Computed values

crystal; space group; method; remark; result; experiment
(001) monoclinic AgMg2Ga2NOF12 surface; Cm; r²SCAN; may be polar; surface energy per unit area 0.45 J/m²; -
θ-Al2O3; C2/m; r2SCAN+rVV10; -; formation energy per atom -3.34 eV atom⁻¹; Al2O3 (phase not stated): formation enthalpy -1676 kJ/mol (298.15 K)